ScAlO3 [R32] by MACE-MPA-0 (machine-learned potential) -> elastic stiffness coefficient c$_{44}$ 88.80 GPa